Relaxed structures from a DFT study of B on Si's site next to Pt on Si's site in Si (Fd-3m)

They can include metastable forms and reference structures, such as a clean host or a free molecule. Learned potentials proposed many of the starting structures, and made any amorphous part.

A periodic cell (BPtSi254, charge +1), relaxed in HSE06:
256
Lattice="-10.8781 10.8781 10.8781 10.8781 -10.8781 10.8781 10.8781 10.8781 -10.8781" pbc="T T T"
Si 9.517 9.518 -9.518
Si 8.159 10.877 -8.157
Si 6.803 9.519 -6.792
Si 12.233 9.517 -6.8
Si 10.875 5.439 -5.435
Si 8.165 8.157 -5.429
Si 5.445 10.879 -5.432
Si 9.514 4.079 -4.079
Si 14.961 4.094 -4.065
Si 6.799 6.797 -4.078
Si 12.239 6.804 -4.075
Si 4.08 9.518 -4.078
Si 9.53 9.523 -4.064
Si 6.807 12.239 -4.07
Si 10.875 2.723 -2.719
Si 16.317 2.718 -2.719
Si 8.16 5.44 -2.718
Si 13.591 5.46 -2.698
Si 5.439 8.158 -2.72
Si 10.894 8.156 -2.699
Si 2.72 10.879 -2.72
Si 8.173 10.881 -2.701
Si 5.44 13.607 -2.726
Si 4.078 1.359 -1.36
Si 1.361 4.075 -1.363
Si 6.799 4.08 -1.361
Si 12.24 4.083 -1.354
Si 4.08 6.788 -1.37
Si 9.519 6.803 -1.355
Si 1.361 9.518 -1.36
Si 6.798 9.519 -1.359
Si 4.079 12.244 -1.364
Si 0 -0.001 0.001
Si 5.441 0.003 0
Si 2.72 2.719 0.001
Si 8.165 2.729 -0.002
Si 13.597 2.717 0.001
Si 0.001 5.439 0
Si 5.439 5.438 -0.001
Si 16.315 5.433 0.002
Si 10.894 5.459 -0.002
Si 2.72 8.153 -0.006
Si 8.156 8.161 0.003
Si 0.002 10.878 0.001
Si 5.439 10.881 -0.002
Si 2.718 13.604 -0.006
Si 2.716 19.035 0
Si 4.08 -1.361 1.36
Si 9.517 -1.36 1.359
Si 14.958 -1.36 1.359
Si 1.354 1.365 1.36
Si 6.803 1.366 1.36
Si 12.233 1.358 1.359
Si 17.677 1.358 1.36
Si 4.08 4.08 1.36
Si 9.53 4.094 1.365
Si 14.955 4.076 1.362
Si 1.361 6.798 1.359
Si 6.799 6.799 1.361
Si 12.255 6.828 1.385
Si -1.357 9.521 1.362
Si 4.079 9.517 1.359
Si 9.521 9.517 1.359
Si 1.361 12.242 1.359
Si 6.799 12.238 1.361
Si 4.079 14.958 1.359
Si 1.353 17.672 1.36
Si 10.878 -2.719 2.719
Si 16.319 -2.719 2.723
Si 2.717 0.002 2.72
Si 8.159 0.001 2.719
Si 13.595 0 2.722
Si -0.01 2.729 2.722
Si 5.445 2.726 2.72
Si 10.877 2.72 2.721
Si 16.316 2.717 2.72
Si 2.72 5.439 2.721
Si 13.596 5.436 2.721
Si 8.173 5.457 2.723
Si 0.002 8.159 2.72
Si 5.438 8.156 2.723
Si 10.911 8.21 2.73
Si -2.717 10.879 2.721
Si 2.719 10.88 2.722
Si 8.16 10.876 2.718
Si -0.001 13.598 2.721
Si 5.438 13.597 2.719
Si 2.718 16.317 2.719
Si -0.007 19.031 2.72
Si 14.956 -4.08 4.079
Si 6.799 -1.36 4.077
Si 12.232 -1.36 4.085
Si -1.363 1.362 4.08
Si 4.08 1.364 4.078
Si 9.515 1.36 4.082
Si 14.958 1.358 4.084
Si 1.357 4.082 4.08
Si 6.807 4.088 4.081
Si 12.234 4.079 4.083
Si 17.671 4.083 4.077
Si -1.364 6.804 4.077
Si 4.079 6.794 4.086
Si 9.542 6.825 4.078
Si 1.361 9.517 4.084
Si 6.799 9.519 4.079
Si -1.36 12.241 4.083
Si 4.079 12.244 4.085
Si 1.359 14.961 4.082
Si -1.369 17.668 4.081
Si 5.439 -5.439 5.438
Si 2.719 -2.719 5.437
Si 8.158 -2.72 5.438
Si 13.598 -2.719 5.439
Si -0.001 0.001 5.44
Si 5.438 0 5.436
Si 10.868 0.002 5.449
Si -2.72 2.723 5.442
Si 2.718 2.72 5.44
Si 8.158 2.722 5.443
Si 13.596 2.72 5.44
Si -0.004 5.439 5.442
Si 5.44 5.432 5.449
Si 10.879 5.447 5.438
Si -2.74 8.156 5.423
Si 2.718 8.153 5.446
Si 8.162 8.16 5.437
Si -0.001 10.879 5.44
Si 5.438 10.877 5.439
Si -2.728 13.596 5.438
Si 2.717 13.607 5.449
Si 6.802 -4.083 6.796
Si 12.239 -4.083 6.795
Si 4.077 -1.357 6.795
Si 9.504 -1.364 6.814
Si 1.356 1.363 6.798
Si 6.793 1.358 6.803
Si 12.235 1.36 6.802
Si -1.36 4.079 6.803
Si 4.074 4.067 6.814
Si 9.518 4.083 6.799
Si 14.953 4.094 6.787
Si -4.085 6.804 6.798
Si 1.358 6.79 6.808
Si 6.8 6.798 6.8
Si 12.239 6.825 6.775
Si -6.798 9.517 6.796
Si -1.375 9.523 6.787
Si 4.079 9.518 6.8
Si 9.545 9.515 6.772
Si -4.106 12.236 6.775
Si 1.359 12.24 6.802
Si 6.802 12.236 6.795
Si 13.597 -5.457 8.141
Si 13.594 5.457 8.144
Si -2.738 10.881 8.144
Si 8.176 10.878 8.141
Si 8.159 -5.44 8.158
Si 5.437 -2.718 8.153
Si 10.879 -2.72 8.159
Si 2.718 0.001 8.156
Si 8.137 0.006 8.18
Si 0.001 2.718 8.167
Si 5.441 2.703 8.179
Si 10.874 2.722 8.159
Si -2.721 5.44 8.157
Si 2.716 5.424 8.177
Si 8.157 5.437 8.16
Si -5.442 8.161 8.161
Si -0.01 8.157 8.152
Si 5.439 8.158 8.158
Si 10.88 8.16 8.155
Si -8.157 10.876 8.157
Si 2.718 10.877 8.158
Si -5.441 13.596 8.156
Si 6.802 -6.802 9.515
Si 4.098 -4.05 9.548
Si 9.521 -4.083 9.515
Si 6.769 -1.379 9.548
Si 1.377 -1.334 9.548
Si 4.053 1.342 9.548
Si -1.336 1.358 9.545
Si 9.514 1.358 9.524
Si -4.078 4.08 9.518
Si 1.361 4.055 9.545
Si 6.794 4.078 9.523
Si 12.236 4.088 9.51
Si -6.8 6.799 9.518
Si -1.361 6.797 9.518
Si 4.078 6.799 9.519
Si 9.517 6.798 9.517
Si -9.519 9.519 9.518
Si -4.08 9.519 9.518
Si 1.353 9.519 9.514
Si 6.809 9.517 9.508
Si -1.369 12.239 9.51
Si 4.079 12.236 9.518
Si 8.158 -8.16 10.878
Si 2.771 -2.652 10.945
Si 8.164 -2.718 10.88
Si 5.372 -0.052 10.945
Si 0.033 0.011 10.929
Si -2.717 2.717 10.879
Si 2.708 2.686 10.93
Si 8.138 2.703 10.876
Si -5.439 5.438 10.878
Si 0.002 5.436 10.879
Si 5.436 5.441 10.881
Si 10.868 5.432 10.877
Si -2.719 8.158 10.878
Si 2.716 8.159 10.876
Si 8.159 8.158 10.878
Si -0.007 10.879 10.872
Si 5.444 10.877 10.873
Si 9.504 -6.785 12.234
Si 6.769 -4.05 12.219
Si -1.333 4.052 12.235
Si 4.08 4.077 12.237
Si 9.503 4.067 12.243
Si -4.069 6.788 12.237
Si 1.36 6.798 12.239
Si 6.798 6.799 12.239
Si 6.769 1.342 12.264
Si 1.497 1.221 12.351
Pt 3.867 -1.148 12.45
Si 5.372 -2.653 13.546
Si 8.137 -5.418 13.604
Si 0.038 2.681 13.599
Si 5.387 2.686 13.609
Si -2.702 5.421 13.598
Si 2.721 5.438 13.596
Si 8.14 5.424 13.601
Si -5.434 8.153 13.597
B 2.61 0.108 13.706
Si 1.497 -1.248 14.819
Si 3.966 1.221 14.819
Si 4.053 -4.05 14.94
Si 6.769 -1.334 14.94
Si -1.349 1.354 14.952
Si -4.076 4.075 14.956
Si 1.365 4.069 14.952
Si 6.772 4.055 14.956
Si -6.799 6.798 14.956
Si -1.356 6.795 14.956
Si 5.441 -5.419 16.302
Si 2.708 -2.668 16.284
Si 0.038 0 16.279
Si 5.387 0.011 16.284
Si -2.716 2.717 16.315
Si 2.719 2.681 16.279
Si 0.002 5.435 16.315
Si 5.438 5.436 16.315
Si 4.083 4.052 17.65
Si 1.365 1.354 17.666
Si -1.356 4.075 17.673
Si 0.002 2.717 19.033
Si -1.356 1.358 20.393

A periodic cell (BPtSi254, net moment 1 μB), relaxed in HSE06:
256
Lattice="-10.8781 10.8781 10.8781 10.8781 -10.8781 10.8781 10.8781 10.8781 -10.8781" pbc="T T T"
Si 9.529 9.519 -9.518
Si 8.166 10.879 -8.158
Si 10.928 8.22 -8.143
Si 9.55 6.831 -6.806
Si 6.803 9.519 -6.8
Si 5.44 5.428 -5.425
Si 10.88 5.449 -5.442
Si 8.165 8.16 -5.44
Si 5.439 10.876 -5.44
Si 4.076 4.061 -4.058
Si 9.519 4.084 -4.081
Si 14.955 4.101 -4.098
Si 6.802 6.798 -4.079
Si 12.244 6.831 -4.112
Si 4.079 9.517 -4.079
Si 9.536 9.522 -4.097
Si 6.8 12.236 -4.082
Si 4.081 14.968 -4.069
Si 5.435 2.691 -2.687
Si 10.872 2.721 -2.718
Si 16.318 2.733 -2.73
Si 2.714 5.419 -2.699
Si 8.155 5.434 -2.717
Si 13.593 5.46 -2.739
Si 5.439 8.156 -2.72
Si 10.879 8.16 -2.727
Si 8.168 10.877 -2.73
Si 5.438 13.594 -2.721
Si 2.72 16.334 -2.702
Si 9.51 1.357 -1.354
Si 14.958 1.368 -1.366
Si 6.792 4.074 -1.354
Si 12.236 4.089 -1.371
Si 4.078 6.795 -1.359
Si 9.518 6.798 -1.364
Si 6.804 9.517 -1.365
Si 4.077 12.237 -1.359
Si 6.804 14.949 -1.365
Si 1.362 14.965 -1.354
Si 4.061 1.32 -1.309
Si 1.366 4.046 -1.327
Si 10.877 0 0.002
Si 16.318 0.004 -0.003
Si 8.125 2.691 0.004
Si 13.596 2.726 -0.007
Si 0.001 5.432 0.002
Si 5.433 5.435 0.005
Si 10.864 5.428 -0.001
Si 2.715 8.157 -0.003
Si 8.158 8.156 -0.001
Si 13.593 8.156 -0.002
Si 5.441 10.877 -0.002
Si 2.719 13.598 0.001
Si 8.159 13.594 0
Si 5.445 16.307 -0.006
Si 0.028 16.35 0.004
Si 0.049 0.015 0.061
Si 2.704 2.669 0.061
Si 9.516 -1.36 1.36
Si 14.958 -1.36 1.36
Si 6.747 1.32 1.377
Si 12.237 1.364 1.358
Si 17.681 1.358 1.36
Si -1.342 4.061 1.363
Si 4.078 4.068 1.361
Si 9.496 4.061 1.362
Si 14.957 4.08 1.358
Si 1.361 6.794 1.36
Si 6.797 6.795 1.36
Si 12.229 6.792 1.359
Si 4.079 9.517 1.36
Si 9.517 9.517 1.36
Si 1.355 12.238 1.358
Si 6.798 12.237 1.361
Si -1.342 14.979 1.362
Si 4.079 14.959 1.36
Si 1.399 17.728 1.377
Si 1.483 1.236 1.507
Pt 3.835 -1.116 1.604
Si 10.877 -2.718 2.72
Si 16.318 -2.722 2.724
Si 8.153 -0.001 2.719
Si 13.596 0.002 2.721
Si 0.028 2.691 2.718
Si 5.377 2.669 2.734
Si 10.874 2.719 2.721
Si 16.317 2.718 2.717
Si -2.71 5.429 2.719
Si 2.718 5.431 2.72
Si 8.137 5.419 2.724
Si 13.595 5.438 2.718
Si 0.001 8.158 2.717
Si 5.441 8.157 2.724
Si 10.871 8.151 2.721
Si -2.719 10.88 2.718
Si 2.717 10.879 2.721
Si 8.159 10.877 2.721
Si 0 13.601 2.721
Si 5.437 13.598 2.72
Si -2.701 16.338 2.724
Si 2.72 16.322 2.719
B 2.592 0.126 2.847
Si 4.061 -4.028 4.039
Si 6.748 -1.342 4.04
Si 1.482 -1.213 3.956
Si 3.931 1.236 3.955
Si 9.51 -4.074 4.076
Si 14.958 -4.086 4.088
Si 12.238 -1.362 4.083
Si -1.352 1.362 4.081
Si 9.514 1.36 4.08
Si 14.957 1.363 4.083
Si 6.766 4.046 4.073
Si -4.079 4.077 4.077
Si 1.357 4.071 4.081
Si 12.235 4.082 4.082
Si -1.358 6.797 4.077
Si 4.078 6.794 4.078
Si 9.508 6.788 4.081
Si 1.356 9.518 4.083
Si 6.805 9.517 4.087
Si 12.233 9.516 4.079
Si -1.363 12.24 4.082
Si 4.08 12.238 4.083
Si -4.069 14.967 4.081
Si 1.359 14.961 4.08
Si 5.435 -5.406 5.41
Si 10.872 -5.438 5.441
Si 2.704 -2.659 5.389
Si 8.125 -2.716 5.41
Si 13.596 -2.727 5.446
Si 0.028 -0.002 5.411
Si 5.377 0.015 5.389
Si 10.874 0.001 5.438
Si -2.719 2.718 5.438
Si 2.72 2.691 5.41
Si 8.148 2.717 5.436
Si 13.596 2.726 5.445
Si 0.001 5.438 5.438
Si 5.437 5.432 5.438
Si 10.876 5.44 5.445
Si 16.316 5.437 5.436
Si -2.719 8.159 5.436
Si 2.721 8.158 5.438
Si -5.441 10.878 5.439
Si -0.007 10.879 5.445
Si 5.446 10.879 5.446
Si -2.722 13.599 5.445
Si 2.718 13.601 5.438
Si 8.169 8.157 5.453
Si 9.519 -6.801 6.804
Si 6.792 -4.073 6.793
Si 12.236 -4.09 6.809
Si 4.078 -1.359 6.787
Si 9.496 -1.358 6.781
Si 1.357 1.362 6.791
Si 6.766 1.353 6.766
Si 12.235 1.362 6.801
Si -1.358 4.077 6.796
Si 4.075 4.061 6.781
Si 9.513 4.078 6.797
Si -4.074 6.793 6.791
Si 1.361 6.797 6.796
Si 6.799 6.795 6.799
Si 12.24 6.804 6.807
Si -6.799 9.518 6.801
Si -1.371 9.516 6.809
Si 4.08 9.518 6.799
Si 9.536 9.52 6.82
Si -4.085 12.235 6.807
Si 1.357 12.24 6.801
Si 6.809 12.239 6.809
Si 10.864 -2.721 8.148
Si 8.137 0.004 8.139
Si 2.72 5.429 8.148
Si -5.433 8.152 8.149
Si 10.88 -8.162 8.169
Si 8.155 -5.437 8.154
Si 5.433 -2.714 8.155
Si 2.718 0.001 8.151
Si 13.595 -0.001 8.158
Si 0.001 2.718 8.158
Si 5.437 2.718 8.152
Si 10.876 2.725 8.16
Si -2.717 5.436 8.156
Si 8.163 5.441 8.161
Si 0.003 8.159 8.157
Si 5.441 8.158 8.158
Si 10.906 8.162 8.191
Si -8.159 10.877 8.163
Si -2.737 10.877 8.176
Si 2.72 10.88 8.158
Si 8.177 10.882 8.179
Si 6.802 -6.799 9.517
Si 4.078 -4.078 9.515
Si 9.518 -4.083 9.517
Si 1.361 -1.359 9.514
Si 6.797 -1.36 9.515
Si 12.229 -1.361 9.512
Si -1.358 1.358 9.517
Si 4.078 1.358 9.514
Si 9.508 1.361 9.507
Si 1.361 4.077 9.517
Si 6.799 4.079 9.515
Si -6.779 6.82 9.54
Si -1.352 6.793 9.513
Si 4.08 6.793 9.513
Si 9.523 6.805 9.525
Si -4.101 9.498 9.54
Si 1.36 9.52 9.519
Si 6.801 9.519 9.52
Si 9.55 -9.525 9.551
Si -9.479 9.536 9.569
Si 8.165 -8.16 10.88
Si 5.439 -5.44 10.876
Si 8.158 -2.721 10.876
Si 0.001 -0.002 10.877
Si 5.441 0.004 10.877
Si 10.871 0.001 10.871
Si 2.721 2.718 10.877
Si 8.169 2.733 10.877
Si 0.003 5.437 10.878
Si 5.441 5.439 10.877
Si -2.71 8.152 10.872
Si 2.72 8.156 10.876
Si 8.162 8.164 10.883
Si -8.041 8.236 10.955
Si -5.517 10.759 10.955
Si 6.804 -4.085 12.237
Si 4.079 -1.36 12.237
Si 9.517 -1.36 12.236
Si 1.356 1.363 12.237
Si 6.805 1.368 12.237
Si -1.371 4.09 12.236
Si 4.08 4.08 12.238
Si -4.102 6.82 12.218
Si 1.36 6.799 12.239
Si 6.801 6.8 12.238
Si -5.517 8.236 13.479
Si 5.441 -2.722 13.596
Si 2.717 0.001 13.598
Si -0.007 2.726 13.599
Si 5.446 2.726 13.599
Si 2.72 5.438 13.6
Si -2.737 5.456 13.597
Si 4.077 -4.079 14.956
Si 6.798 -1.359 14.956
Si -1.363 1.362 14.959
Si 4.08 1.364 14.957
Si -4.085 4.087 14.955
Si 1.357 4.082 14.959
Si 2.719 -2.718 16.318
Si 0 0.001 16.321
Si -2.722 2.725 16.319
Si 2.718 2.719 16.321
Si 1.359 1.36 17.681

A periodic cell (BPtSi254, charge -1), relaxed in HSE06:
256
Lattice="-10.8781 10.8781 10.8781 10.8781 -10.8781 10.8781 10.8781 10.8781 -10.8781" pbc="T T T"
Si 8.16 10.876 -8.155
Si 14.955 6.799 -6.799
Si 6.807 9.515 -6.788
Si 12.234 9.515 -6.797
Si 10.877 5.441 -5.43
Si 8.173 8.157 -5.42
Si 5.448 10.88 -5.43
Si 14.958 4.084 -4.073
Si 6.801 6.792 -4.079
Si 12.242 6.803 -4.067
Si 4.082 9.517 -4.078
Si 9.543 9.518 -4.05
Si 6.813 12.239 -4.067
Si 10.877 2.726 -2.716
Si 2.723 5.436 -2.72
Si 8.167 5.442 -2.714
Si 13.604 5.45 -2.707
Si 5.444 8.157 -2.718
Si 10.919 8.168 -2.673
Si 2.721 10.88 -2.719
Si 8.183 10.884 -2.694
Si 5.44 13.614 -2.733
Si 14.955 1.358 -1.357
Si 1.363 4.077 -1.358
Si 6.801 4.077 -1.364
Si 12.242 4.09 -1.353
Si 17.685 4.064 -1.367
Si 4.081 6.798 -1.358
Si 9.529 6.806 -1.351
Si 1.361 9.521 -1.357
Si 6.806 9.517 -1.357
Si 4.082 12.247 -1.367
Si 5.443 0.004 -0.002
Si 16.316 -0.003 0.003
Si 2.724 2.716 -0.001
Si 8.173 2.736 0
Si 13.598 2.722 0.003
Si 19.04 2.712 0.003
Si 0.007 5.435 0.003
Si 5.444 5.439 0.001
Si 10.92 5.484 0.011
Si 2.722 8.159 0.003
Si 8.169 8.166 0.009
Si -0.003 10.877 0.003
Si 5.443 10.882 -0.002
Si 2.718 13.604 -0.008
Si 2.715 19.033 -0.002
Si 0.003 21.751 -0.001
Si 4.078 -1.359 1.358
Si 14.956 -1.363 1.363
Si 1.359 1.36 1.36
Si 6.808 1.369 1.358
Si 12.234 1.36 1.358
Si 17.676 1.358 1.364
Si 4.082 4.079 1.36
Si 9.543 4.107 1.361
Si 14.96 4.085 1.359
Si 1.361 6.8 1.364
Si 6.806 6.8 1.361
Si 12.301 6.87 1.37
Si 4.082 9.519 1.363
Si 9.54 9.52 1.363
Si 1.359 12.241 1.358
Si 6.808 12.234 1.361
Si 4.08 14.957 1.358
Si 1.35 17.668 1.358
Si -1.36 20.393 1.36
Si 5.438 -2.719 2.719
Si 16.321 -2.724 2.726
Si 2.719 0 2.722
Si 8.16 0.002 2.719
Si 13.597 0 2.722
Si -0.002 2.721 2.722
Si 5.448 2.726 2.723
Si 10.88 2.725 2.722
Si 16.315 2.722 2.721
Si 2.721 5.437 2.723
Si 8.183 5.463 2.727
Si 13.601 5.45 2.718
Si -0.003 8.16 2.721
Si 5.443 8.155 2.726
Si 10.949 8.233 2.741
Si 2.719 10.879 2.722
Si 8.174 10.88 2.723
Si -0.006 13.595 2.722
Si 5.441 13.594 2.716
Si 2.717 16.315 2.719
Si -0.007 19.027 2.723
Si 9.52 -4.079 4.077
Si 6.798 -1.357 4.08
Si 12.237 -1.362 4.082
Si -1.361 1.361 4.084
Si 4.082 1.363 4.082
Si 9.517 1.363 4.082
Si 14.96 1.36 4.085
Si 1.358 4.08 4.084
Si 6.813 4.09 4.082
Si 12.241 4.088 4.078
Si -1.371 6.803 4.077
Si 4.082 6.79 4.09
Si 9.561 6.839 4.068
Si 1.359 9.515 4.085
Si 6.808 9.518 4.078
Si -1.368 12.234 4.078
Si 4.081 12.238 4.082
Si 1.356 14.958 4.082
Si 6.798 14.955 4.077
Si -1.371 17.662 4.082
Si 10.88 -5.437 5.439
Si 2.72 -2.718 5.443
Si 8.162 -2.719 5.434
Si 13.603 -2.722 5.437
Si 0.002 0.001 5.446
Si 5.437 -0.001 5.443
Si 10.876 0 5.443
Si -2.722 2.726 5.441
Si 2.718 2.717 5.446
Si 8.157 2.72 5.448
Si 13.597 2.725 5.439
Si -0.007 5.441 5.441
Si 10.883 5.452 5.436
Si 2.718 8.149 5.448
Si -2.765 8.168 5.399
Si 8.17 8.16 5.44
Si -0.006 10.879 5.439
Si 5.441 10.873 5.437
Si -2.733 13.592 5.436
Si 2.719 13.599 5.443
Si 8.156 13.596 5.439
Si -5.441 16.305 5.44
Si 5.438 16.313 5.434
Si 5.44 5.424 5.458
Si 6.807 -4.088 6.786
Si 12.241 -4.079 6.798
Si 4.082 -1.363 6.807
Si 9.513 -1.361 6.805
Si 1.363 1.356 6.808
Si 6.794 1.356 6.811
Si 12.236 1.363 6.801
Si -1.356 4.075 6.807
Si 4.079 4.054 6.828
Si 9.522 4.086 6.797
Si 14.958 4.107 6.776
Si -4.087 6.806 6.79
Si 1.358 6.784 6.812
Si 6.805 6.796 6.799
Si 12.25 6.839 6.758
Si -1.387 9.518 6.776
Si 4.08 9.515 6.8
Si 9.527 9.527 6.792
Si -4.12 12.225 6.758
Si 1.356 12.239 6.801
Si 6.798 12.234 6.798
Si -1.366 14.954 6.797
Si 5.454 -2.735 8.145
Si 13.592 5.463 8.135
Si -5.447 8.166 8.15
Si -0.017 8.157 8.145
Si 10.879 8.16 8.149
Si -2.744 10.884 8.135
Si -5.441 13.596 8.149
Si 10.879 -8.16 8.163
Si 8.164 -5.445 8.155
Si 10.885 -2.719 8.157
Si 2.723 -0.004 8.171
Si 8.147 -0.007 8.171
Si 0.005 2.714 8.173
Si 5.429 2.678 8.205
Si 10.871 2.72 8.162
Si -2.723 5.442 8.152
Si 2.713 5.414 8.184
Si 8.155 5.43 8.164
Si 5.44 8.153 8.16
Si 2.717 10.876 8.159
Si 8.161 10.875 8.158
Si 5.438 13.59 8.157
Si 9.52 -9.522 9.521
Si 4.103 -4.068 9.532
Si 9.533 -4.088 9.512
Si 6.787 -1.384 9.532
Si 9.507 1.356 9.525
Si -4.073 4.077 9.518
Si 6.791 4.068 9.527
Si 12.237 4.09 9.506
Si -6.798 6.8 9.513
Si -1.358 6.792 9.518
Si 4.08 6.791 9.521
Si 9.52 6.796 9.514
Si -4.081 9.517 9.513
Si 1.35 9.515 9.511
Si 6.799 9.516 9.52
Si -6.799 12.234 9.511
Si -1.371 12.239 9.506
Si 1.422 -1.351 9.591
Si -1.317 1.347 9.56
Si 4.07 1.297 9.591
Si 1.372 4.036 9.56
Si 5.455 -5.454 10.864
Si 8.173 -2.735 10.864
Si -2.708 2.718 10.881
Si 8.113 2.678 10.889
Si -5.438 5.439 10.875
Si 0.001 5.427 10.881
Si 5.431 5.428 10.888
Si 10.861 5.424 10.879
Si -2.72 8.157 10.875
Si 2.715 8.154 10.876
Si 8.158 8.153 10.879
Si -0.007 10.88 10.871
Si 2.902 -2.634 10.964
Si 5.353 -0.183 10.964
Si 0.07 0.02 10.954
Si 2.699 2.649 10.954
Si 9.513 -6.794 12.239
Si 6.787 -4.068 12.216
Si 9.512 -1.363 12.237
Si 6.727 1.296 12.248
Si -1.35 4.069 12.249
Si 4.077 4.057 12.242
Si 9.491 4.054 12.239
Si -4.079 6.798 12.238
Si 1.363 6.79 12.239
Si 6.797 6.791 12.239
Si -1.36 9.517 12.236
Si 1.479 1.24 12.43
Pt 3.814 -1.095 12.503
Si 5.353 -2.634 13.417
Si 8.147 -5.428 13.593
Si 8.147 -0.004 13.596
Si 5.364 2.649 13.619
Si 0.019 2.7 13.593
Si -2.717 5.436 13.596
Si 2.717 5.423 13.601
Si 8.134 5.414 13.605
Si 0.003 8.156 13.594
B 2.594 0.125 13.727
Si 1.478 -1.17 14.841
Si 3.889 1.241 14.841
Si 4.07 -4.008 14.896
Si 6.727 -1.351 14.896
Si 6.758 4.036 14.946
Si 6.794 -6.788 14.955
Si -1.352 1.368 14.968
Si 1.351 4.071 14.968
Si 4.079 6.79 14.956
Si 2.699 -2.646 16.249
Si 5.365 0.02 16.249
Si 5.429 -5.394 16.277
Si 0.018 -0.006 16.3
Si 2.725 2.701 16.301
Si 4.077 -1.358 17.657
Si 1.351 1.368 17.671
Si -1.357 4.076 17.676
Si 4.07 4.07 17.67
Si 2.717 0.002 19.023
Si 1.363 -1.36 20.389
